Computed values

adsorbate-free Co (0001) facet, I atom (bonded to 3 Co of the surface) of reacted HI (split into I (on Co) and H (on Co)), surface concentration Γ = 1.19 nm⁻² by r2SCAN+rVV10 (remark: other products may be lower) → shortest adsorbate–surface I–Co distance 2.62 angstrom, d_max(I–Co_surf) 2.63 angstrom, Δz above the uppermost heavy atom of the adsorbate-free surface 2.2 angstrom